{"formula": "Ti₂V₂Mn₃Co(0001) slab", "sg": "R-3m", "xc": "r2SCAN", "work function φ [eV]": 3.90}
{"formula": "Zr7N8", "sg": "Cmcm", "xc": "r2SCAN", "net magnetization [μB per atom]": 0.00}
{"formula": "Ta4Nb3C6", "sg": "R3", "xc": "r2SCAN", "shear modulus G [GPa]": 179, "Young's modulus [GPa]": 440}
{"formula": "Mg₂GaO₂(BO₃)", "sg": "Pbam", "case": "(001) slab", "xc": "r2SCAN", "surface energy per unit area [J/m2]": 1.90}
{"formula": "Ru₃As₂P", "sg": "Pnma", "xc": "PBEsol", "heat of formation [eV atom⁻¹]": -0.42}
{"formula": "Ni3Pt5", "sg": "P-3m1", "xc": "r2SCAN", "remark": "the magnetic order is undecided", "net magnetization [μB per atom]": 0.50}
{"formula": "Li₂ScO₂F", "sg": "P-3m1", "xc": "r2SCAN", "calculated electronic band gap [eV]": 4.74}
{"formula": "NbVO4", "sg": "Pbcn", "xc": "HSE06 (on a learned potential's structures, which DFT didn't relax again where its forces were small, with any size correction from that potential's own relaxations, and in HSE06's lattice)", "V_O hopping barrier E_mig for the easiest percolating pathway at the HSE06 level [eV]": 0.90}
{"formula": "CrNb₂AsTe₃", "sg": "P2₁/m", "xc": "r2SCAN", "cell volume per atom [Å3/atom]": 24.6}
{"formula": "ordered Hg₀.₆₂₅Zn₀.₃₇₅S", "sg": "I-4m2", "xc": "HSE06", "calculated smallest direct gap [eV]": 1.24}
{"formula": "LiSrLaMg₃N₄", "sg": "C2/m", "xc": "r2SCAN", "heat of formation [eV atom⁻¹]": -0.92}
{"formula": "KZn₇Pd₇NbF₄₈", "sg": "P1", "xc": "r²SCAN0", "heat of formation [eV atom⁻¹]": -2.12}
{"formula": "Mg₈Be₈PbSn₁₅P₃₂", "sg": "P1", "xc": "r²SCANh", "heat of formation [eV atom⁻¹]": -0.29}
{"formula": "Sn₂(AsO₄)(PO₄)(OH)₂·2H₂O", "sg": "P-1", "xc": "r2SCAN", "bulk modulus B [GPa]": 52}
{"formula": "RbKBa₄SbAsO₂(121) slab", "sg": "Pmma", "xc": "r²SCAN+rVV10", "remark": "about 0.8 eV more on a face of like energy", "ionisation energy I at the semilocal level [eV]": 1.75, "semilocal EA [eV]": 1.05}
{"formula": "Ti₄Ta₂AuC₄Cl₃", "sg": "C2/m", "xc": "r2SCAN", "shear modulus G [GPa]": 35, "Young's modulus [GPa]": 91}
{"formula": "Li3HgZn2In3S9", "sg": "Cm", "xc": "HSE06", "calculated electronic band gap [eV]": 2.65}
{"formula": "ordered CsRbBa₀.₅Sr₀.₅ThO₄", "sg": "C2/m", "case": "carriers: holes", "xc": "HSE06 with spin-orbit coupling where it matters, averaged at 300 K, over all directions", "average hole effective mass (HSE06) [m₀]": 1.43}
{"formula": "Cr2P", "sg": "P21/m", "case": "(011) surface", "xc": "r2SCAN", "surface energy per unit area [J/m2]": 1.16}
{"formula": "La₇BiO₁₂(21-34) slab", "sg": "R-3", "xc": "r²SCAN+rVV10", "remark": "a learned potential puts a cut that couldn't be used 0.10 J/m² lower", "semilocal EA [eV]": 0.55, "ionisation energy I at the semilocal level [eV]": 3.64}
{"formula": "TlCu₃O₂(10-10) slab", "sg": "P-3m1", "xc": "r²SCAN+rVV10", "remark": "perhaps lowered by a distortion", "surface energy per unit area [J/m2]": 0.47}
{"formula": "Ca2SbN3", "sg": "C2/m", "case": "(021) surface", "xc": "r²SCAN+rVV10", "surface energy per unit area [J/m2]": 1.25}
{"formula": "TaCo₂Zn", "sg": "Fm-3m", "xc": "r2SCAN", "net magnetization [μB per atom]": 0.00}
{"formula": "BaZr₁₂C₉O₆", "sg": "Cmcm", "xc": "r2SCAN", "heat of formation [eV atom⁻¹]": -1.87}